The band of the O-H stretch of OH bonded to Hf (the lower in wavenumber of 2 such; one mode per cell) at the reacting site before the step O-HfCl(OH)2* + H2O → O-Hf(OH)3* + HCl (earlier: HfCl4 binds at O-H and loses Cl as HCl, then H2O replaces the grafted group's Cl with OH, releasing HCl (twice)) on hydroxylated α-cristobalite SiO$_2$(101) (single silanols, 4.9 OH/nm²) (cell area 1.6 nm²) was studied in rev-vdW-DF2 (remark: not checked against measurements), where its IR intensity per cell with the field normal to the surface equals 21 km/mol.